Computed values

Ag1 Al1 Mg2 (space group Cmcm) was studied in r2SCAN, where its unscreened plasma energy of free electrons equals 5.53 eV, its least unscreened plasma energy over polarisations equals 4.64 eV, its lowest plasmon equals 11.79 eV, its plasmonic quality −ε1/ε2 at 633 nm equals 0.84, its sunlight absorbed by an opaque piece equals 23 % and its daylight through a 10 nm film equals 15 %.